Within DFT-r2SCAN, Rb2SrCd2S4 (C2/m) (+1% biaxial strain in the (001) plane) is found to have a lowest optical phonon at the zone centre (negative if imaginary) of 44.65 cm⁻¹, a mean electronic relative permittivity of 4.042 and a long-wavelength refractive index (mean over directions) of 2.010.

Within DFT-r2SCAN, BIn$_{3}$N$_{3}$P (P3m1) is found to have a lowest optical phonon at the zone centre (negative if imaginary) of 59.42 cm⁻¹.

Within EAM (force field), Ni2Pt2Al (C2/m) is found to have a lowest optical phonon at the zone centre (negative if imaginary) of 97.14 cm⁻¹.

Within MACE-MPA-0 (machine-learned potential), L12 MnZn3 (Pm-3m) (remark: not the ground state) is found to have a lowest optical phonon at the zone centre (negative if imaginary) of 126.4 cm⁻¹.

Within CHGNet 0.3.0 (machine-learned potential), A15 Mo$_{3}$Sn (Pm$\bar{3}$n) ((001) biaxial strain, ε = -3%) is found to have a lowest optical phonon at the zone centre (negative if imaginary) of 82.99 cm⁻¹.

BCo$_{2}$Ga$_{2}$La (P4/mmm) (shear strain of +3.38% between the [100] and [001] directions) was studied in PET-OMat-S (machine-learned potential), where its lowest optical phonon at the zone centre (negative if imaginary) equals 101.0 cm⁻¹.

Within MACE-MPA-0 (machine-learned potential), Lu6NbO12 (R-3) is found to have a lowest optical phonon at the zone centre (negative if imaginary) of 76.83 cm⁻¹.

Within HSE12s, Cu7Ge (Fm-3m) is found to have a lowest optical phonon at the zone centre (negative if imaginary) of 94.61 cm⁻¹.

Within DFT-PBEsol, Nb$_{7}$Ta$_{2}$ (C2/m) ((100) biaxial strain, ε = +2%) is found to have a lowest optical phonon at the zone centre (negative if imaginary) of 67.62 cm⁻¹.

AlGa$_{3}$P$_{2}$Sb$_{2}$ (Cmm2) was studied in PET-OMAD-S (machine-learned potential), where its lowest optical phonon at the zone centre (negative if imaginary) equals 62.64 cm⁻¹, its mean lattice thermal conductivity at 300 K equals 18.27 W/(m K) and its mean lattice thermal conductivity at 300 K with a single isotope of each element equals 18.66 W/(m K).

OTi$_{6}$ (P$\bar{3}$1m) (under biaxial strain of +2% in the (11$\bar{2}$0) plane, other dimensions fixed) was studied in DFT-HSE06, where its lowest optical phonon at the zone centre (negative if imaginary) equals 167.3 cm⁻¹.

Within DFT-r2SCAN, MoPd$_{8}$ (I4/mmm) is found to have a lowest optical phonon at the zone centre (negative if imaginary) of 110.1 cm⁻¹.

MgScZn$_{4}$ (Pmmm) was studied in PET-OMat-S (machine-learned potential), where its lowest optical phonon at the zone centre (negative if imaginary) equals 78.18 cm⁻¹.

CoCuNi (Imm2) was studied in DFT-PBEsol, where its lowest optical phonon at the zone centre (negative if imaginary) equals 173.6 cm⁻¹.

Within DFT-PBEsol, CuLaNiSi (P6$_{3}$mc) is found to have a lowest optical phonon at the zone centre (negative if imaginary) of 58.19 cm⁻¹, a resistivity from phonons at 300 K (in the basal plane) of 27.76 μΩ cm, a resistivity from phonons at 300 K (along c) of 60.45 μΩ cm, an electron-phonon coupling constant λ of 0.573 and an electrons' mean free path at 300 K of 4.397 nm.

Ba$_{2}$IrO$_{4}$ (I4/mmm) was studied in PET-OMat-S (machine-learned potential), where its lowest optical phonon at the zone centre (negative if imaginary) equals 92.54 cm⁻¹.